{"formula": "ordered Cd0.5Zn0.5Te0.25Se0.75", "sg": "C2", "xc": "r2SCAN+rVV10", "mean Bader basin volume (Cd) [Å³]": 22.3, "mean Bader basin volume (Zn) [Å³]": 15.2, "mean Bader basin volume (Te) [Å³]": 40.0, "mean Bader basin volume (Se) [Å³]": 32.6}
{"formula": "Ti2PdC", "sg": "R3m", "xc": "DFT (r2SCAN)", "colour CIELAB (L*)": 72, "colour CIELAB (a*)": 5, "colour CIELAB (b*)": 2, "colour CIELAB (C*)": 5}
{"formula": "LaSb3Se6", "sg": "P2_1/m", "xc": "r2SCAN+rVV10", "bulk over shear modulus": 2.39, "longitudinal sound speed [km/s]": 2.91, "transverse sound speed [km/s]": 1.51, "mean sound speed [km/s]": 1.69, "Debye temperature [K]": 164, "minimum lattice thermal conductivity [W/(m K)]": 0.35}
{"formula": "CaAg4Zn2Al", "sg": "R-3m", "xc": "DFT (r2SCAN)", "quadrupole coupling size (Zn) [MHz]": 9.46, "highest NQR line (Zn) [MHz]": 2.84, "field gradient Vzz (Al) [×10²¹ V/m²]": 0.22, "field gradient's asymmetry (Al)": 0.00, "quadrupole coupling size (Al) [MHz]": 0.792, "highest NQR line (Al) [MHz]": 0.238}
{"formula": "Sc3RuAg2", "sg": "P4/mmm", "xc": "DFT (r2SCAN)", "nearest neighbours (Sc–Ru) [Å]": 2.77, "nearest neighbours (Sc–Ag) [Å]": 2.95}
{"formula": "Sr2PtGa3", "sg": "Pmm2", "xc": "DFT (r2SCAN)", "wavelength (dip in reflectance) [nm]": 400, "reflectance (dip in reflectance) [%]": 32}
{"formula": "Pd5SbAs", "sg": "P4/mmm", "xc": "hybrid DFT (HSE06)", "calculated band gap [eV]": 0.00}
{"formula": "Ba2Ga3Al6", "sg": "P-62m", "xc": "DFT (r2SCAN)", "electrons per atom (filled shells, Ba 5p)": 5.9, "band centre from the Fermi level (filled shells, Ba 5p) [eV]": -13.73, "electrons per atom (filled shells, Ga 4s)": 1.2, "band centre from the Fermi level (filled shells, Ga 4s) [eV]": -6.81, "electrons per atom (filled shells, Ga 4p)": 2.6, "band centre from the Fermi level (filled shells, Ga 4p) [eV]": -3.08}